First-principles data

We ran RPBE//rev-vdW-DF2 on SiH4 adsorbed on CsCl-type RuSi(110), Ru/Si termination, F precoverage 14.4 nm⁻² (cell cross-section 0.97 nm^2) (remark: the same calculation in rev-vdW-DF2 missed its lab check on clean surfaces; the surface itself rearranges; an adsorbed state may be short-lived; only a state on top of the layer, and a chemisorbed one may have been missed; it may split as it lands; the layer has a lower arrangement that the search missed; may include a further rebuilding of the surface; the layer is metastable) and found that its surface binding energy of the adsorbate, E_b (negative if bound) is 0.07 eV.